Computed values

formula	system	functional	remark	result
SiH3Cl/Si-terminated TaSi2(10-12) with an I precoverage of 6.5 nm⁻²	A = 1.53 nm²	RPBE//rev-vdW-DF2	the same calculation in rev-vdW-DF2 missed its lab check on clean surfaces; the surface itself rearranges; an adsorbed state may be short-lived; it may split as it lands; it binds differently on the clean surface	ΔE_ads relative to the clean surface (positive = weaker adsorption) 0.30 eV
amorphous phase of In-Ga-Zn-O with 1:3:6 cation stoichiometry	Ga atom (with a share of the trapped electrons; neighbours O at 1.87, 1.99, 2.00 and 2.07 Å; nearest metal Ga at 2.47 Å; 2.6 Å from the defect) at interstitial H (charge -1; as a hydroxyl; nearest metals Zn at 2.4 Å, In at 2.6 Å, Ga at 2.6 Å, Ga at 2.6 Å and Zn at 2.7 Å)	r2SCAN	not checked against measurements; a learned potential made the glass; metals trap two of the electrons, and in HSE06 such forms are almost never as stable as charge +1; without the cell's charged background, about 0.2 eV higher per unit of positive charge; with the core hole its sign may differ	Ga 1s binding energy shift in the initial-state approximation, relative to the Ga mean in the pristine film 0.11 eV; initial-state Ga 1s core-level shift (CLS) from the same atom's binding energy in the pristine structure 0.03 eV
interstitial O near the SiO2/4H-SiC interfaces on both polar faces (model 3)	interface 1 of SiO2 on Si-face 4H-SiC (0001), 5.6 Å into the 4H-SiC, coordinated by 1 C and 2 Si in charge state +2 and by 4 Si in charge state -2	HSE06	one site in one model; its depth differs with its charge; this method missed its lab check	isotropic C-13 hyperfine coupling of the atom with the largest spin density, charge state +1 81.8 MHz
thermal ALD of Co on Co(0001) from CoH(PF3)4, then HCHO	doses: 10 Pa for 2 s then 100 Pa for 10 s, with 5 s purges	a mean-field microkinetic model on rev-vdW-DF2 (worse than guessing on published processes)	this model missed its lab check; may miss an oxide, with no Hubbard U; saturation is unsure, as dense layers rebuild the surface; no growth of Co, with solid C favoured; that may be false, as this functional puts deposition too far uphill; the precursor alone deposits more if its residues can form a compound	net GPC (Co, 300 °C) 0.00 atoms/nm²; net GPC (Co, 400 °C) 0.00 atoms/nm²
reaction RhCl(CO)2* + Al* → Rh(CO)2* + AlCl* on Al/Rh-terminated RhAl(110) precovered with 15.8 Al per nm²	A = 1.01 nm²	rev-vdW-DF2	this method missed its lab check on clean surfaces' barriers; the surface itself rearranges; a bond is so stretched that an adsorbate may be little more than its pieces; an adsorbed state may be short-lived; it may split as it lands; no saddle, as the path falls straight to the products; the top lies below the separated reactants or products	maximum energy along the proposed reaction path, relative to the separately adsorbed reactants -0.39 eV
a 3-atom Ti cluster on bare C54-TiSi2(001)	lowest form found, including any reaction with the surface	r²SCAN+rVV10	may include a change of the surface itself; it reacts with the surface, and a lower structure may well be missing; the thin slab distorts; the surface is metastable, as it has a lower form	min. d(Ti–Ti), intracluster 2.67 Å; shortest adsorbate–Si(surface) distance 2.49 Å; Bader net charge on the supported cluster (positive = electron-deficient) 2.74 e; Hirshfeld net spin population N↑ − N↓ of the cluster 1.0 μB; cluster adhesion energy referenced to the unrelaxed gas-phase cluster in its supported shape (positive means bound) 12.84 eV
clean Pd(111)	Si atom (bonded to N and 3 C) of intact adsorbed SiMe3(NMe2), areal coverage of 0.95 per square nanometer	PBEsol ΔSCF on r²SCAN+rVV10 geometries	its lab check passed, but had no case like this	Si 2p3/2 binding energy (referenced to the Fermi level, calibrated to one measured line) 100.55 eV
Ga-Zn-O in the amorphous phase (Ga:Zn at. ratio 5:1)	Ga atom (bonded to 4 O and 1 H; to 4 O without the defect; 1.78 Å from the defect) at an O vacancy holding two H (charge 0; as two H on metals; the missing O was bonded to 3 Ga; nearest metals Ga at 1.7 Å, Ga at 1.9 Å, Ga at 2.0 Å, Ga at 3.2 Å and Zn at 3.2 Å)	r2SCAN	not checked against measurements; a learned potential made the glass; includes a lasting rearrangement of the glass; with the core hole its sign may differ	Ga 1s binding energy shift in the initial-state approximation, relative to the Ga mean in the pristine film 0.24 eV; initial-state Ga 1s core-level shift (CLS) from the same atom's binding energy in the pristine structure 0.11 eV